DFT (r2SCAN) predicts that an O atom (bonded to 3 In and 1 Zn; 3.39 Å from the defect) at interstitial H (charge -1; as H on metal; nearest metals Zn at 1.6 Å, In at 2.0 Å, In at 2.7 Å, Ga at 3.1 Å and In at 3.4 Å) in amorphous In-Ga-Zn oxide (In:Ga:Zn = 3:1:1) (remark: such values missed their lab check; a learned potential made the glass; usually not the lowest form at this charge; the sign means little, as η is near 1) has a ¹⁷O NMR quadrupolar coupling parameter C_Q of 1.39 MHz and a quadrupolar asymmetry parameter ηQ of 0.94.

DFT (r2SCAN) gives a Ba–Ta defect pair (Ba_{Hf}–Ta_{Hf}) in baddeleyite-type HfO₂ (M_tot = 0 μ_B at q = +1, M_tot = 1 μ_B at q = 0) (remark: one charge is never the lowest (negative U); the host also self-traps holes; such energies were too low in their lab check) a vertical photoionisation energy for hole release from charge state +1 of 4.18 eV.